DFT results

Compound  Space group  Functional  DOS within ~0.4 eV of E_F [states/eV per atom]  Spin polarisation in the vicinity of the Fermi level [%]  Maximum spin magnetic moment on a single atom [μ_B]
IrCo6  Cmcm  DFT-PBE  1.287  -40.81  1.768